Formula & Case & Theory & Remark & Result \\
\hline
amorphous Ga-Zn-O with Ga:Zn = 1:1 & Zn atom (bonded to 3 O; to 4 O without the defect; 2.53 Å from the defect) at an O vacancy (charge 0; the missing O was bonded to 2 Ga and 1 Zn; nearest metals Ga at 1.5 Å, Ga at 1.7 Å, Zn at 2.5 Å, Ga at 3.5 Å and Ga at 3.8 Å) & r2SCAN & not checked against measurements; a learned potential made the glass; with the core hole its sign may differ & initial-state Zn 1s core-level binding energy shift relative to the Zn average in the defect-free film 0.97 eV; initial-state Zn 1s core-level binding energy shift relative to the same atom in the defect-free structure 1.02 eV \\
amorphous In-Zn oxide (In:Zn = 1:1) & Zn atom (bonded to 4 O; 3.58 Å from the defect) at an O vacancy holding one H (charge +1; as H on metal; the missing O was bonded to 1 In and 2 Zn; nearest metals Zn at 1.7 Å, Zn at 1.9 Å, In at 2.2 Å, Zn at 3.3 Å and Zn at 3.5 Å) & r2SCAN & not checked against measurements; a learned potential made the glass; without the cell's charged background, about 0.2 eV higher per unit of positive charge; with the core hole its sign may differ & initial-state Zn 1s core-level binding energy shift relative to the Zn average in the defect-free film 0.17 eV; initial-state Zn 1s core-level binding energy shift relative to the same atom in the defect-free structure 0.07 eV \\
non-crystalline In–Ga–Zn oxide with [In]:[Ga]:[Zn] = 2:1:3 & Zn atom (bonded to 5 O; 3.17 Å from the defect) at two interstitial H from a split H2 (charge 0; as one H on metal and a hydroxyl; the metals nearest to either H are Zn at 1.7 Å, Zn at 1.8 Å, Zn at 2.2 Å, In at 2.6 Å and In at 2.8 Å) & r2SCAN & not checked against measurements; a learned potential made the glass; with the core hole its sign may differ & initial-state Zn 1s core-level binding energy shift relative to the Zn average in the defect-free film -0.84 eV; initial-state Zn 1s core-level binding energy shift relative to the same atom in the defect-free structure -0.01 eV \\
amorphous In-Zn oxide (In:Zn = 1:3) & Zn atom (bonded to 4 O; 3.09 Å from the defect) at an O vacancy with one H 4.1 Å away (charge -1; as H on metal; the missing O was bonded to 1 In and 3 Zn; the metals nearest to the vacant site are In at 1.4 Å, Zn at 1.8 Å, Zn at 2.1 Å, Zn at 2.7 Å and Zn at 3.3 Å) & r2SCAN & not checked against measurements; a learned potential made the glass; it may ionize in a larger cell; metals trap two of the electrons, and in HSE06 such forms are almost never as stable as charge +1; without the cell's charged background, about 0.2 eV higher per unit of positive charge; with the core hole its sign may differ & initial-state Zn 1s core-level binding energy shift relative to the Zn average in the defect-free film -0.40 eV; initial-state Zn 1s core-level binding energy shift relative to the same atom in the defect-free structure -0.34 eV \\
amorphous Ga-Zn-O with Ga:Zn = 5:1 & Zn atom (bonded to 4 O; 3.02 Å from the defect) at interstitial H (charge -1; as H on metal; nearest metals Ga at 1.6 Å, Ga at 2.3 Å, Ga at 2.8 Å, Ga at 2.9 Å and Zn at 3.0 Å) & r2SCAN & not checked against measurements; a learned potential made the glass; usually not the lowest form at this charge; without the cell's charged background, about 0.2 eV higher per unit of positive charge; with the core hole its sign may differ & initial-state Zn 1s core-level binding energy shift relative to the Zn average in the defect-free film 0.18 eV; initial-state Zn 1s core-level binding energy shift relative to the same atom in the defect-free structure -0.16 eV \\
amorphous Ga-Zn oxide (Ga:Zn = 1:2) & Zn atom (bonded to 5 O; 3.82 Å from the defect) at an O vacancy holding one H (charge +1; as H on metal; the missing O was bonded to 1 Ga and 3 Zn; nearest metals Ga at 1.8 Å, Zn at 2.3 Å, Zn at 2.4 Å, Zn at 2.5 Å and Zn at 3.6 Å) & r2SCAN & not checked against measurements; a learned potential made the glass; without the cell's charged background, about 0.2 eV higher per unit of positive charge; with the core hole its sign may differ & initial-state Zn 1s core-level binding energy shift relative to the Zn average in the defect-free film 0.03 eV; initial-state Zn 1s core-level binding energy shift relative to the same atom in the defect-free structure 0.11 eV \\
non-crystalline In–Ga–Zn oxide with [In]:[Ga]:[Zn] = 1:1:2 & Zn atom (bonded to 4 O; 2.98 Å from the defect) at an O vacancy holding two H (charge +2; as one H on metal and a hydroxyl; the missing O was bonded to 1 In, 1 Ga and 2 Zn; nearest metals Zn at 2.0 Å, Zn at 2.0 Å, In at 2.2 Å, Ga at 2.4 Å and Zn at 3.4 Å) & r2SCAN & not checked against measurements; a learned potential made the glass; without the cell's charged background, about 0.2 eV higher per unit of positive charge; with the core hole its sign may differ & initial-state Zn 1s core-level binding energy shift relative to the Zn average in the defect-free film -0.06 eV; initial-state Zn 1s core-level binding energy shift relative to the same atom in the defect-free structure 0.14 eV \\
non-crystalline InGaZnO$_4$ & Zn atom (bonded to 4 O; 2.73 Å from the defect) at an O vacancy holding one H (charge -1; as H on metal; the missing O was bonded to 3 In and 1 Zn; nearest metals In at 1.7 Å, Zn at 1.7 Å, In at 2.1 Å, In at 2.5 Å and Ga at 3.6 Å) & r2SCAN & not checked against measurements; a learned potential made the glass; it may ionize in a larger cell; metals trap two of the electrons, and in HSE06 such forms are almost never as stable as charge +1; without the cell's charged background, about 0.2 eV higher per unit of positive charge; with the core hole its sign may differ & initial-state Zn 1s core-level binding energy shift relative to the Zn average in the defect-free film -0.40 eV; initial-state Zn 1s core-level binding energy shift relative to the same atom in the defect-free structure -0.04 eV \\
amorphous In-Zn-O with In:Zn = 2:1 & Zn atom (bonded to 4 O; 3.81 Å from the defect) at an O vacancy (charge +2; the missing O was bonded to 3 In and 1 Zn; nearest metals In at 2.0 Å, Zn at 2.4 Å, In at 2.5 Å, In at 2.6 Å and Zn at 3.2 Å) & r2SCAN & not checked against measurements; a learned potential made the glass; without the cell's charged background, about 0.2 eV higher per unit of positive charge; with the core hole its sign may differ & initial-state Zn 1s core-level binding energy shift relative to the Zn average in the defect-free film 0.13 eV; initial-state Zn 1s core-level binding energy shift relative to the same atom in the defect-free structure -0.13 eV \\
non-crystalline In–Ga–Zn oxide with [In]:[Ga]:[Zn] = 1:3:6 & Zn atom (bonded to 5 O; 3.70 Å from the defect) at an O vacancy (charge +2; the missing O was bonded to 1 Ga and 2 Zn; nearest metals Zn at 2.3 Å, Zn at 2.4 Å, Ga at 2.5 Å, Zn at 2.9 Å and Ga at 3.0 Å) & r2SCAN & not checked against measurements; a learned potential made the glass; without the cell's charged background, about 0.2 eV higher per unit of positive charge; with the core hole its sign may differ & initial-state Zn 1s core-level binding energy shift relative to the Zn average in the defect-free film -0.41 eV; initial-state Zn 1s core-level binding energy shift relative to the same atom in the defect-free structure 0.13 eV \\
non-crystalline In–Ga–Zn oxide with [In]:[Ga]:[Zn] = 3:2:1 & Zn atom (bonded to 4 O; 3.03 Å from the defect) at an O vacancy holding one H (charge -1; as H on metal; the missing O was bonded to 2 In, 1 Ga and 1 Zn; nearest metals Ga at 1.6 Å, In at 2.1 Å, In at 2.2 Å, Zn at 2.9 Å and Zn at 3.0 Å) & r2SCAN & not checked against measurements; a learned potential made the glass; it may ionize in a larger cell; metals trap two of the electrons, and in HSE06 such forms are almost never as stable as charge +1; without the cell's charged background, about 0.2 eV higher per unit of positive charge; with the core hole its sign may differ & initial-state Zn 1s core-level binding energy shift relative to the Zn average in the defect-free film -0.20 eV; initial-state Zn 1s core-level binding energy shift relative to the same atom in the defect-free structure -0.06 eV \\
amorphous In-Zn-O with In:Zn = 1:2 & Zn atom (bonded to 4 O; 3.07 Å from the defect) at interstitial H (charge -1; as a hydroxyl; nearest metals Zn at 2.7 Å, In at 2.7 Å, Zn at 2.8 Å, Zn at 3.1 Å and Zn at 3.1 Å) & r2SCAN & not checked against measurements; a learned potential made the glass; it may ionize in a larger cell; metals trap two of the electrons, and in HSE06 such forms are almost never as stable as charge +1; includes a lasting rearrangement of the glass; without the cell's charged background, about 0.2 eV higher per unit of positive charge; with the core hole its sign may differ & initial-state Zn 1s core-level binding energy shift relative to the Zn average in the defect-free film 0.68 eV; initial-state Zn 1s core-level binding energy shift relative to the same atom in the defect-free structure 0.05 eV \\
non-crystalline In–Ga–Zn oxide with [In]:[Ga]:[Zn] = 3:1:1 & Zn atom (neighbours O at 1.92, 1.96, 2.06, 2.23 and 2.23 Å; nearest metal Ga at 2.92 Å), defect-free, quenched sample 7 & r2SCAN & not checked against measurements; a learned potential made the glass & initial-state Zn 1s core-level binding energy shift relative to the Zn average in the defect-free film 0.28 eV \\
non-crystalline In–Ga–Zn oxide with [In]:[Ga]:[Zn] = 5:1:3 & Zn atom (bonded to 5 O; 3.31 Å from the defect) at an O vacancy (charge +2; the missing O was bonded to 1 In, 1 Ga and 1 Zn; nearest metals Ga at 1.8 Å, Zn at 2.1 Å, In at 2.4 Å, Zn at 3.3 Å and In at 3.4 Å) & r2SCAN & not checked against measurements; a learned potential made the glass; without the cell's charged background, about 0.2 eV higher per unit of positive charge; with the core hole its sign may differ & initial-state Zn 1s core-level binding energy shift relative to the Zn average in the defect-free film 0.11 eV; initial-state Zn 1s core-level binding energy shift relative to the same atom in the defect-free structure 0.15 eV \\